Simulation summary

## clean Si(001)-2×1, gain peak (mostly the Si-H stretch of SiH bonded to three Si) in the infrared difference spectrum (after less before, reacting groups only, field normal to the surface, 20 cm-1 line width) of the step SiH4(g) → SiH3* + H* (at the two atoms of one dimer (bare Si and bare Si)), 2.4 nm² cell
r2SCAN+rVV10 results
remark: not checked against measurements; this method's intensities are noisy on Si and Ge, and weak ones by twofold or more; the product may have lower forms
infrared intensity gained (per cell, as that of one line of the same height): 9.3 km/mol

## α-cristobalite SiO<sub>2</sub>(101) surface with 4.9 single silanol groups per nm², gain peak (mostly the O-H stretch of OH bonded to Si; the higher in wavenumber of 2 such) in the infrared difference spectrum (after less before, reacting groups only, field normal to the surface, 20 cm-1 line width) of the step O-H* + SiH2I2 → O-SiH2I* + HI, 1.6 nm² cell
r2SCAN+rVV10 results
remark: not checked against measurements; the product may have lower forms
infrared intensity gained (per cell, as that of one line of the same height): 37 km/mol